At the HSE level, tetragonal PdRhLa₂B₂N₂ (P-4m2, no. 115) shows a formation energy of -1.2 eV per atom. According to HSE, cubic FeSi₂ (Fm-3m, no. 225) has a density of states within about 0.2 eV of the Fermi level of 0.605 states/eV per atom and a mean Fermi velocity of 6.772 10⁵ m/s. According to r2SCAN+D3(BJ), monoclinic C₄H₄N₈O₂ (P2₁/c, no. 14) (at 6 GPa) has a longest distance from C to its first shell of neighbours of 1.406 Å and a change in volume of -16.48 %. At the AM05 level, Sc2TaCo (Imm2) (+2% biaxial strain in the (010) plane) shows a density of states within about 0.2 eV of the Fermi level of 0.949 states/eV per atom and a mean Fermi velocity of 2.510 10⁵ m/s. According to LDA, trigonal TiSn₂Se₅Te (P3m1, no. 156) (remark: doubtful: it includes the strain energy of another functional's geometry) has a formation energy of -0.5 eV per atom. At the HSE level, monoclinic Hg₃Cd₃Se₂Te₄ (Cm, no. 8) shows a formation energy of -0.5 eV per atom. According to HSE06+D3, SiHBr3 (P63) (at 4 GPa) has a change in volume of -29.05 %. At the HSE level, In5P2Bi2Sb (C2) (+1.5% biaxial strain in the (001) plane, other dimensions held) shows a calculated band gap of 0.0 eV. According to rev-vdW-DF2, monoclinic V₂FeS₆ (C2/m, no. 12) has a volume of 17 Å³ per atom. According to GGA-PBEsol, Ca2Si3O8 (C2/m) (-0.5% biaxial strain in the (001) plane) has a median energy of the optical transitions of 11.84 eV, an energy relative to the unstrained cell of 0.491 meV/atom and a mean in-plane stress, positive in tension of -1.225 GPa. According to MACE-MPA-0 (machine-learned potential), orthorhombic ordered AlP₀.₂₅As₀.₇₅ (Amm2, no. 38) has a formation energy of -0.5 eV per atom. According to PET-MAD-S 1.6 (machine-learned potential), triclinic ordered In₀.₇₅Al₀.₂₅Sb (P-1, no. 2) (C2/m order with 42% unlike pairs) has a volume of 27 Å³ per atom. According to PBEsol+SOC, BaMg5Ga2 (Immm) has a density of states within about 0.2 eV of the Fermi level of 0.414 states/eV per atom. According to LDA, cubic IrNbPb₂O₆ (Fm-3m, no. 225) has a bulk modulus of 220 GPa. At the HSE level, ZrV5Cr2 (I4/mmm) shows a calculated band gap of 0.0 eV. At the HSE level, tetragonal ordered Zn₀.₅Cd₀.₅InF₃ (P4/mmm, no. 123) (at 3 GPa) shows a volume of 16 Å³ per atom.